Calculations on a F(O) center in monteponite (cadmium oxide) (substitution level 1/16) with vdW-DF-C09 (remark: doubtful: it includes the strain energy of another functional's geometry) yield a substitutional energy of -1.09 eV.